Computed values

interstitial hydrogen near the interface between amorphous ZrO₂ and the underlying amorphous Al₂O₃, depth of 4.2 Å in amorphous ZrO₂ from interface 2, 1 O neighbor(s) in charge state +1, 2 Zr neighbor(s) in charge state -2 by TASK (remark: one site in one model; a metastable level in HSE06; the H stays a proton, with its electrons on the stack's own atoms; the same calculation in HSE06 missed its lab check) → E(0/-1) − E_V, with E_V of amorphous ZrO₂ 2.09 eV